Calculated properties

Nb12Ga6BC5 in #162
functional: r2SCAN meta-GGA
remark: doubtful
energy of mixing from Nb2GaC and Nb2GaB in the P63/mmc structure: -7.683 meV/atom